DFT results

| compound | space group | system | theory | remark | surface energy [J/m2] |
|---|---|---|---|---|---|
| tetragonal Zr3Se2 | I4/mmm | (100)-oriented surface, film thickness 3.7 Å | PBEsol | - | 1.77 |
| Ca2Pd4InSn | P-3m1 | (10-10) surface, 7.9 Å film | HSE06 | doubtful: it includes the strain energy of another functional's geometry | 1.10 |
| rhombohedral BaIrNiCu | R3m | (11-20)-oriented surface, film thickness 6.3 Å | HSE06 | doubtful: it includes the strain energy of another functional's geometry | 1.30 |
| Sc2Te3 | R-3 | (11-20) surface, 14.1 Å film | r2SCAN+SOC | doubtful: it includes the strain energy of another functional's geometry | 0.55 |
| Y2PtAg | P4/mmm | (110) surface, 9.9 Å film | PBEsol | - | 1.09 |
| tetragonal Ca9In4 | I4/m | (101)-oriented surface, film thickness 14.7 Å | r²SCAN | - | 0.64 |
| RuNi2Cu2 | R-3m | (10-11) surface, 6.6 Å film | r2SCAN+SOC | doubtful: it includes the strain energy of another functional's geometry | 2.34 |
| monoclinic CuHgO2 | C2/m | (010)-oriented surface, film thickness 7.5 Å | MACE-MPA-0 (machine-learned potential) | - | 1.02 |
| monoclinic BaCoTaO5 | C2/c | (010)-oriented surface, film thickness 9.5 Å | r²SCAN | - | 1.44 |
| hexagonal Zr3PtCu2Al3 | P-62m | (10-10)-oriented surface, film thickness 17.0 Å | MACE-MPA-0 (machine-learned potential) | - | 1.89 |
| tetragonal LaAuAgGe2 | I-4m2 | (100)-oriented surface, film thickness 6.5 Å | r2SCAN+SOC | doubtful: it includes the strain energy of another functional's geometry | 1.20 |
| rhombohedral Sr2P | R-3m | (11-20)-oriented surface, film thickness 6.7 Å | HSE06 | doubtful: it includes the strain energy of another functional's geometry | 0.61 |